Calculated properties

* MgCd3Pd6Si2 (R3m): optB88-vdW (remark: doubtful: it includes the strain energy of another functional's geometry) energy of mixing from Mg2Pd3Si and Cd2Pd3Si in the R-3m structure -5.800 meV/atom